DFT results

crystal; symmetry; system; method; result
HfMoSe4; -; sheet, on the lattice of VMoSe4; r2SCAN; electronic density of states near the Fermi level (within about 0.2 eV) 0.429 states/eV per atom
Ag2 Hg1 Ni1; C2/m; (100) biaxial strain, ε = -0.8%; PBE; "electronic density of states near the Fermi level (within about 0.2 eV) 0.445 states/eV per atom; average electron speed at the Fermi level 6.647 10⁵ m/s; strain energy 0.961 meV per atom; average in-plane stress (tensile positive) -1.157 GPa"
C1 Cu3 Hg1; Pm3̄m; -; r2SCAN; electronic density of states near the Fermi level (within about 0.2 eV) 0.283 states/eV per atom
C1 Hf2 N3 Si1 Ti3; Imm2; -; PBEsol; electronic density of states near the Fermi level (within about 0.2 eV) 0.411 states/eV per atom